Formula, Method, Nb-O distance (new bond in the first product) [Å], Nb-O Mayer bond order (new bond in the first product), Hirshfeld charge on the Nb in the first product [e], H-Cl distance (new bond in the second product) [Å], H-Cl Mayer bond order (new bond in the second product)
gas-phase conversion of Nb(CH3)3Cl2 to Nb(HCOO)(CH3)3Cl via protonolysis by HCOOH with release of HCl, ωB97X-D3(BJ), 2.22, 1.05, 0.82, 1.28, 0.99